Computed values

triclinic AgCu$_6$Mo$_5$O$_{24}$V (P1) by r²SCAN+U with independent particles and r²SCAN+U's gap, where absorption reaches 1 per μm => photon energy at which absorption reaches 1 per μm 0.96 eV
hexagonal Cd$_3$Mg (P6$_3$/mmc), gap: HSE06, wavelength: 365, period: 100, width: 30, height: 150 by Meep, on r²SCAN => wire-grid extinction ratio at 365 nm 25.9 dB, wire-grid transmittance at 365 nm 84 %
MgZr4N5 (I4/m), start: PBEsol by G0W0 from PBEsol => lifetime of electrons at 2 eV by G0W0 from PBEsol 7.3 fs, inelastic mean free path of electrons at 2 eV by G0W0 from PBEsol 4.4 nm, lifetime of holes at 2 eV by G0W0 from PBEsol 9.4 fs, inelastic mean free path of holes at 2 eV by G0W0 from PBEsol 6.23 nm, inelastic mean free path of electrons at 5 eV by G0W0 from PBEsol 1.2 nm
orthorhombic CdHgS$_2$ (Pna2$_1$) by HSE06 => net magnetic moment 0.00 μB per atom
orthorhombic FeGaMgO$_4$ (Imma) by HSE06 => calculated least direct gap 3.64 eV, calculated band gap with spin-orbit coupling 3.64 eV
B3 MgS, temperature: 300, mass of: S, mass: 27.9 by Boltzmann equation in r²SCAN, with S's mass set to 27.9 => mean lattice thermal conductivity at 300 K by the Boltzmann equation in r2SCAN, with one element's mass changed 43.47 W/(m K), lattice thermal conductivity in its best direction at 300 K by the Boltzmann equation in r2SCAN, with one element's mass changed 43.47 W/(m K), lattice thermal conductivity in its worst direction at 300 K by the Boltzmann equation in r2SCAN, with one element's mass changed 43.47 W/(m K), ratio of the best direction's lattice thermal conductivity to the worst's at 300 K by the Boltzmann equation in r2SCAN, with one element's mass changed 1.00, mean lattice thermal conductivity with one isotope of each element at 300 K by the Boltzmann equation in r2SCAN, with one element's mass changed 46.52 W/(m K), mean width of the phonons, as a share of their frequency, at 300 K by the Boltzmann equation in r2SCAN, with one element's mass changed 0.60 %
tetragonal As$_4$GeHgIn$_2$ (I$\bar{4}$2m), temperature: 300, mass of: Hg, mass: 112.4 by Boltzmann equation in r²SCAN+rVV10, with Hg's mass set to 112.4 (remark: without scattering by electrons; metallic, and in good metals electrons carry most of the heat; the lattice part leaves out scattering by electrons, so may be too high) => mean lattice thermal conductivity at 300 K by the Boltzmann equation in r2SCAN, with one element's mass changed 4.53 W/(m K), lattice thermal conductivity in its best direction at 300 K by the Boltzmann equation in r2SCAN, with one element's mass changed 4.65 W/(m K), lattice thermal conductivity in its worst direction at 300 K by the Boltzmann equation in r2SCAN, with one element's mass changed 4.48 W/(m K), ratio of the best direction's lattice thermal conductivity to the worst's at 300 K by the Boltzmann equation in r2SCAN, with one element's mass changed 1.04, mean lattice thermal conductivity with one isotope of each element at 300 K by the Boltzmann equation in r2SCAN, with one element's mass changed 4.55 W/(m K), lattice thermal conductivity along a at 300 K by the Boltzmann equation in r2SCAN, with one element's mass changed 4.48 W/(m K)
monoclinic CaGd$_4$O$_7$ (C2/m) by r2SCAN => volume 15.0 Å³ per atom
YNb2O6 (C2/m) by r²SCAN+rVV10 => formation energy -3.18 eV per atom
rhombohedral O$_{12}$TaY$_6$ (R$\bar{3}$) by r²SCAN+rVV10 => width of the clear window above the lowest plasmon 0.00 eV, width of the hyperbolic range of photon energy 0.00 eV, chroma C* 4, lightness L* 35, redness a* -1, yellowness b* -4
Ta2Cr2C3 (R-3m), wavelength: 555, thickness: 200 by PBEsol => least plasma energy over polarisations 1.87 eV, ratio of the second-greatest to the greatest of the three principal plasma energies 1, reflectance at 555 nm 60 %, plasmonic quality −ε1/ε2 at 555 nm 0.00, lightness L* 81.6, redness a* -1
orthorhombic LiN$_2$Nb (Pnma) by r2SCAN => bulk modulus 119 GPa